DFT results

[LDA (VWN)] B11 ZrAg (P4/nmm): density of states N(E) averaged over approximately E_F ± 0.2 eV = 0.581 states/eV per atom, average band velocity magnitude at E_F = 4.669 10⁵ m/s
[PBE] tetragonal CPb3 (P-4m2), under biaxial strain of +1% in the (001) plane: density of states N(E) averaged over approximately E_F ± 0.2 eV = 0.550 states/eV per atom, average band velocity magnitude at E_F = 6.457 10⁵ m/s, average in-plane stress (tensile positive) = 0.594 GPa